{"compound": "Sc₃Pt₂AuIn₃", "space_group": "P6̄2m", "method": "r²SCAN", "3d orbital population per Sc atom (occupied states)": 1.8, "mean energy of the filled scandium 3d states measured from the Fermi level [eV]": -2.14, "5d orbital population per Pt atom (occupied states)": 9.0, "mean energy of the filled platinum 5d states measured from the Fermi level [eV]": -3.42, "5d orbital population per Au atom (occupied states)": 9.5, "mean energy of the filled gold 5d states measured from the Fermi level [eV]": -5.43}